Simulation summary

rhombohedral Nb₂GaC [R3̄m, no. 166]
functional: mBEEF
calculated energy band gap: 0.0 eV

In5P3Sb2 [C2]
functional: HSE06
calculated energy band gap: 0.8 eV

CdHg2Zn2Se5 [R3m], (11-20) surface, 8.4 Å film
functional: PBEsol
calculated energy band gap: 1.1 eV

monoclinic BiGaSe₃(010) [P2₁/m, no. 11], 15.6 Å thick film
functional: PBEsol
remark: doubtful: the cells may differ in a second way, such as a distortion that only some of them made, so their differences needn't come from the stated change
calculated energy band gap: 0.9 eV

monoclinic Rb₂CdZn₂O₄(110) [C2/m, no. 12], 6.5 Å thick film
functional: HSE06
remark: doubtful: the cells may differ in a second way, such as a distortion that only some of them made, so their differences needn't come from the stated change
calculated energy band gap: 3.1 eV

orthorhombic CrIn₂Se₂S₂ [Imma, no. 74]
functional: r2SCAN
calculated energy band gap: 0.0 eV

tetragonal VW₈(110) [I4/mmm, no. 139], 6.6 Å thick film
functional: r2SCAN+rVV10
calculated energy band gap: 0.0 eV

tetragonal BaSr(001) [I4₁/amd, no. 141], 9.6 Å thick film
functional: N12-SX
calculated energy band gap: 0.0 eV